Calculated properties

formula  case  theory  remark  result
SiCl adsorbed on Rh(111)  surface cell area 1.01 nm²  rev-vdW-DF2  at best metastable in rev-vdW-DF2; may be far too high, as forms that rebuild the surface were set aside  average formation energy ΔE_form per adsorbed species at 10.9 adsorbates/nm², with gaseous SiH4, HCl and H2 as references -2.16 eV
layer of Br adatoms on the (111) surface of Mo  surface cell area 1.2 nm²  rev-vdW-DF2  the surface itself rearranges; at best metastable in rev-vdW-DF2  mean energy of formation per adsorbate from Br2(g) at 11.6 per nm² -1.87 eV
NH2 adlayer on the Al-terminated RuAl (100) facet  surface cell area 1.07 nm²  optB88-vdW//rev-vdW-DF2  not checked against measurements  integral formation energy per adsorbate at 0.9 nm⁻², NH3(g)/H2(g) references -1.17 eV; integral formation energy per adsorbate at 3.7 nm⁻², NH3(g)/H2(g) references -1.11 eV; integral formation energy per adsorbate at 5.6 nm⁻², NH3(g)/H2(g) references -1.06 eV; integral formation energy per adsorbate at 7.4 nm⁻², NH3(g)/H2(g) references -1.01 eV; integral formation energy per adsorbate at 12.1 nm⁻², NH3(g)/H2(g) references -0.65 eV; integral formation energy per adsorbate at 14.9 nm⁻², NH3(g)/H2(g) references -0.22 eV
an adlayer of CH3O on Al-terminated θ-CuAl2(001)  1.46 nm² cell  RPBE//rev-vdW-DF2  not checked against measurements; lies above a mixture of thinner and denser layers in rev-vdW-DF2  average formation energy ΔE_form per adsorbed species at 4.1 adsorbates/nm², with gaseous CH4, H2O and H2 as references 0.35 eV; average formation energy ΔE_form per adsorbed species at 6.8 adsorbates/nm², with gaseous CH4, H2O and H2 as references 0.41 eV
(110) facet of NiAl, Al/Ni-terminated, with adsorbed N(CH3)2  surface cell area 0.94 nm²  r2SCAN+rVV10//rev-vdW-DF2  not checked against measurements; the surface itself rearranges; at best metastable in rev-vdW-DF2  average formation energy ΔE_form per adsorbed species at 6.4 adsorbates/nm², with gaseous CH4, NH3 and H2 as references 2.42 eV
CHC overlayer on CsCl-structured RuSi(110) with both Ru and Si exposed  surface cell area 0.97 nm²  r2SCAN+rVV10//rev-vdW-DF2  not checked against measurements; the surface itself rearranges; at best metastable in rev-vdW-DF2  integral formation energy per adsorbate at 9.3 nm⁻², CH4(g)/H2(g) references 4.25 eV
(110) facet of CoAl, Al/Co-terminated, with adsorbed Al(CH3)  surface cell area 0.91 nm²  rev-vdW-DF2  not checked against measurements  average formation energy per adsorbate at a coverage of 8.8 nm⁻², relative to bulk Al and gas-phase CH4 and H2 -0.78 eV
HCOO adsorbed on Pt(111)  surface cell area 1.29 nm²  RPBE//rev-vdW-DF2  -  average formation energy ΔE_form per adsorbed species at 0.8 adsorbates/nm², with gaseous H2O, CH4 and H2 as references 2.60 eV; average formation energy ΔE_form per adsorbed species at 2.3 adsorbates/nm², with gaseous H2O, CH4 and H2 as references 2.64 eV; average formation energy ΔE_form per adsorbed species at 3.9 adsorbates/nm², with gaseous H2O, CH4 and H2 as references 2.65 eV; average formation energy ΔE_form per adsorbed species at 4.7 adsorbates/nm², with gaseous H2O, CH4 and H2 as references 2.70 eV; average formation energy ΔE_form per adsorbed species at 6.2 adsorbates/nm², with gaseous H2O, CH4 and H2 as references 2.76 eV; average formation energy ΔE_form per adsorbed species at 7.0 adsorbates/nm², with gaseous H2O, CH4 and H2 as references 2.79 eV
layer of B adatoms on the (10-11) surface of Ru  surface cell area 0.93 nm²  rev-vdW-DF2  lies above a mixture of thinner and denser layers in rev-vdW-DF2  integral formation energy per adsorbate at 9.7 nm⁻², BH3(g)/H2(g) references -1.67 eV
an adlayer of CH on W(110)  1.14 nm² cell  optB88-vdW//rev-vdW-DF2  at best metastable in rev-vdW-DF2; lies above a mixture of thinner and denser layers in rev-vdW-DF2  integral formation energy per adsorbate at 11.4 nm⁻², CH4(g)/H2(g) references 0.68 eV
adlayer of ScCp on Sc/Si-terminated ScSi(010) (axes c < a < b)  surface cell area 1.16 nm²  r2SCAN+rVV10//rev-vdW-DF2  not checked against measurements; may be too high, as it was run without spin  average formation energy per adsorbate at a coverage of 3.4 nm⁻², relative to bulk Sc and gas-phase CH4 and H2 4.43 eV; average formation energy per adsorbate at a coverage of 4.3 nm⁻², relative to bulk Sc and gas-phase CH4 and H2 4.47 eV
an adlayer of CH on Si-terminated hexagonal MoSi2(10-11)  1.07 nm² cell  rev-vdW-DF2  not checked against measurements  integral formation energy per adsorbate at 0.9 nm⁻², CH4(g)/H2(g) references 0.97 eV; integral formation energy per adsorbate at 3.7 nm⁻², CH4(g)/H2(g) references 1.02 eV; integral formation energy per adsorbate at 5.6 nm⁻², CH4(g)/H2(g) references 1.10 eV
(100) facet of CoSi, Co/Si-terminated, with adsorbed SiH3  surface cell area 1.17 nm²  optB88-vdW//rev-vdW-DF2  not checked against measurements  integral formation energy per adsorbate at 0.9 nm⁻², SiH4(g)/H2(g) references -1.03 eV; integral formation energy per adsorbate at 1.7 nm⁻², SiH4(g)/H2(g) references -1.07 eV; integral formation energy per adsorbate at 3.4 nm⁻², SiH4(g)/H2(g) references -1.08 eV; integral formation energy per adsorbate at 4.3 nm⁻², SiH4(g)/H2(g) references -1.06 eV; integral formation energy per adsorbate at 5.1 nm⁻², SiH4(g)/H2(g) references -1.04 eV; integral formation energy per adsorbate at 6.0 nm⁻², SiH4(g)/H2(g) references -0.87 eV
an adlayer of SiF on Si-terminated ZrSi2(021) (axes c < a < b)  0.92 nm² cell  rev-vdW-DF2  not checked against measurements; the surface itself rearranges  average formation energy ΔE_form per adsorbed species at 12.0 adsorbates/nm², with gaseous HF, SiH4 and H2 as references -1.19 eV
SiCl adlayer on Si-terminated C54-TiSi2(111)  surface cell area 1.36 nm²  r2SCAN+rVV10//rev-vdW-DF2  not checked against measurements; the surface itself rearranges; at best metastable in rev-vdW-DF2  average formation energy ΔE_form per adsorbed species at 5.9 adsorbates/nm², with gaseous SiH4, HCl and H2 as references -1.21 eV; average formation energy ΔE_form per adsorbed species at 11.0 adsorbates/nm², with gaseous SiH4, HCl and H2 as references -0.78 eV
H adatom layer on RhAl(110) terminated by both Al and Rh atoms  surface cell area 1.01 nm²  optB88-vdW//rev-vdW-DF2  not checked against measurements  mean energy of formation per adsorbate from H2(g) at 1.0 per nm² -0.43 eV; mean energy of formation per adsorbate from H2(g) at 4.0 per nm² -0.39 eV; mean energy of formation per adsorbate from H2(g) at 5.9 per nm² -0.38 eV; mean energy of formation per adsorbate from H2(g) at 7.9 per nm² -0.36 eV; mean energy of formation per adsorbate from H2(g) at 11.9 per nm² -0.26 eV; mean energy of formation per adsorbate from H2(g) at 13.8 per nm² -0.24 eV
CN adlayer on Si-terminated MnP-type RhSi(011) (b < a < c)  surface cell area 1.58 nm²  RPBE//rev-vdW-DF2  not checked against measurements; the surface itself rearranges; lies above a mixture of thinner and denser layers in rev-vdW-DF2  average formation energy ΔE_form per adsorbed species at 8.8 adsorbates/nm², with gaseous CH4, NH3 and H2 as references 3.30 eV
an adlayer of atomic Si on Si-terminated Mo5Si3(110)  1.01 nm² cell  optB88-vdW//rev-vdW-DF2  not checked against measurements; at best metastable in rev-vdW-DF2; lies above a mixture of thinner and denser layers in rev-vdW-DF2  integral formation energy per adsorbate at 15.9 nm⁻², SiH4(g)/H2(g) references 0.03 eV
NH2 adsorbed on Ni(111)  surface cell area 0.85 nm²  r2SCAN+rVV10//rev-vdW-DF2  not checked against measurements; at best metastable in rev-vdW-DF2; its magnetic state may differ from rev-vdW-DF2's  integral formation energy per adsorbate at 14.2 nm⁻², NH3(g)/H2(g) references 0.16 eV
Ni* on Ni/Si-terminated NiSi(111)  surface cell area 1.16 nm²  RPBE//rev-vdW-DF2  not checked against measurements; the surface itself rearranges; at best metastable in rev-vdW-DF2; lies above a mixture of thinner and denser layers in rev-vdW-DF2; may be far too high, as forms that rebuild the surface were set aside  average formation energy per adsorbate at a coverage of 15.5 nm⁻², relative to bulk Ni -0.07 eV
CN adlayer on the Si-terminated Mo3Si (110) facet  surface cell area 1.35 nm²  optB88-vdW//rev-vdW-DF2  not checked against measurements; the surface itself rearranges  average formation energy ΔE_form per adsorbed species at 8.9 adsorbates/nm², with gaseous CH4, NH3 and H2 as references 2.56 eV
adlayer of Cp on Ni-terminated δ-Ni2Si(100) (axes b < a < c)  surface cell area 1.05 nm²  optB88-vdW//rev-vdW-DF2  not checked against measurements  integral formation energy per adsorbate at 1.0 nm⁻², CH4(g)/H2(g) references 4.55 eV; integral formation energy per adsorbate at 1.9 nm⁻², CH4(g)/H2(g) references 4.58 eV; integral formation energy per adsorbate at 2.9 nm⁻², CH4(g)/H2(g) references 5.01 eV; integral formation energy per adsorbate at 3.8 nm⁻², CH4(g)/H2(g) references 5.22 eV
OH adsorbed on Cu(111)  surface cell area 0.9 nm²  rev-vdW-DF2  at best metastable in rev-vdW-DF2  integral formation energy per adsorbate at 11.1 nm⁻², H2O(g)/H2(g) references 0.09 eV
an adlayer of CH3CH(CH3)O on Si/Ti-terminated Ti5Si3(0001)  1.44 nm² cell  RPBE//rev-vdW-DF2  not checked against measurements; the surface itself rearranges; a forced packing, past saturation; its magnetic state may differ from rev-vdW-DF2's; the program warned about an electronic state  average formation energy ΔE_form per adsorbed species at 6.3 adsorbates/nm², with gaseous CH4, H2O and H2 as references 2.67 eV
an adlayer of CH3O on Al/Sc-terminated Al3Sc(111)  1.16 nm² cell  r2SCAN+rVV10//rev-vdW-DF2  not checked against measurements; the surface itself rearranges; at best metastable in rev-vdW-DF2; may be far too high, as forms that rebuild the surface were set aside  average formation energy ΔE_form per adsorbed species at 12.1 adsorbates/nm², with gaseous CH4, H2O and H2 as references 0.22 eV
layer of Pt adatoms on Si-terminated PtSi (011) (axes b < a < c)  surface cell area 1.58 nm²  RPBE//rev-vdW-DF2  not checked against measurements  average formation energy per adsorbate at a coverage of 0.6 nm⁻², relative to bulk Pt 0.42 eV
an adlayer of CHC on Al-terminated Al3Ta(110)  1.4 nm² cell  r2SCAN+rVV10//rev-vdW-DF2  not checked against measurements  integral formation energy per adsorbate at 0.7 nm⁻², CH4(g)/H2(g) references 3.60 eV
CH3CH(CH3)O adlayer on the Al-terminated Al3Ti (110) facet  surface cell area 1.4 nm²  rev-vdW-DF2  not checked against measurements  average formation energy ΔE_form per adsorbed species at 0.7 adsorbates/nm², with gaseous CH4, H2O and H2 as references 0.58 eV; average formation energy ΔE_form per adsorbed species at 1.4 adsorbates/nm², with gaseous CH4, H2O and H2 as references 0.58 eV; average formation energy ΔE_form per adsorbed species at 2.9 adsorbates/nm², with gaseous CH4, H2O and H2 as references 0.59 eV; average formation energy ΔE_form per adsorbed species at 3.6 adsorbates/nm², with gaseous CH4, H2O and H2 as references 0.57 eV; average formation energy ΔE_form per adsorbed species at 4.3 adsorbates/nm², with gaseous CH4, H2O and H2 as references 0.65 eV; average formation energy ΔE_form per adsorbed species at 5.0 adsorbates/nm², with gaseous CH4, H2O and H2 as references 0.86 eV
an adlayer of atomic O on Mo/N-terminated β-Mo2N(001)  1.08 nm² cell  optB88-vdW//rev-vdW-DF2  not checked against measurements  mean energy of formation per adsorbate from O2(g) at 0.9 per nm² -3.38 eV; mean energy of formation per adsorbate from O2(g) at 3.7 per nm² -3.26 eV; mean energy of formation per adsorbate from O2(g) at 5.6 per nm² -3.26 eV; mean energy of formation per adsorbate from O2(g) at 7.4 per nm² -3.16 eV; mean energy of formation per adsorbate from O2(g) at 9.3 per nm² -3.13 eV; mean energy of formation per adsorbate from O2(g) at 11.1 per nm² -3.03 eV
atomic Cl adlayer on Si-terminated TaSi2(10-12)  surface cell area 1.53 nm²  optB88-vdW//rev-vdW-DF2  not checked against measurements  mean energy of formation per adsorbate from Cl2(g) at 0.7 per nm² -2.20 eV; mean energy of formation per adsorbate from Cl2(g) at 2.6 per nm² -2.20 eV; mean energy of formation per adsorbate from Cl2(g) at 3.9 per nm² -2.19 eV; mean energy of formation per adsorbate from Cl2(g) at 5.2 per nm² -2.19 eV; mean energy of formation per adsorbate from Cl2(g) at 6.5 per nm² -2.14 eV
an adlayer of NiCp on Si-terminated NiSi2(111)  1.54 nm² cell  optB88-vdW//rev-vdW-DF2  not checked against measurements  average formation energy per adsorbate at a coverage of 0.7 nm⁻², relative to bulk Ni and gas-phase CH4 and H2 4.64 eV; average formation energy per adsorbate at a coverage of 1.3 nm⁻², relative to bulk Ni and gas-phase CH4 and H2 4.61 eV; average formation energy per adsorbate at a coverage of 2.0 nm⁻², relative to bulk Ni and gas-phase CH4 and H2 4.62 eV; average formation energy per adsorbate at a coverage of 2.6 nm⁻², relative to bulk Ni and gas-phase CH4 and H2 4.58 eV; average formation energy per adsorbate at a coverage of 3.9 nm⁻², relative to bulk Ni and gas-phase CH4 and H2 5.20 eV
adlayer of acac on Si-terminated IrSi(011) (axes b < a < c)  1.57 nm² cell, acac: acetylacetonate  r2SCAN+rVV10//rev-vdW-DF2  not checked against measurements  average formation energy ΔE_form per adsorbed species at 0.6 adsorbates/nm², with gaseous CH4, H2O and H2 as references 3.75 eV; average formation energy ΔE_form per adsorbed species at 1.3 adsorbates/nm², with gaseous CH4, H2O and H2 as references 3.75 eV; average formation energy ΔE_form per adsorbed species at 1.9 adsorbates/nm², with gaseous CH4, H2O and H2 as references 3.85 eV; average formation energy ΔE_form per adsorbed species at 2.5 adsorbates/nm², with gaseous CH4, H2O and H2 as references 3.98 eV; average formation energy ΔE_form per adsorbed species at 3.2 adsorbates/nm², with gaseous CH4, H2O and H2 as references 4.41 eV; average formation energy ΔE_form per adsorbed species at 5.1 adsorbates/nm², with gaseous CH4, H2O and H2 as references 5.27 eV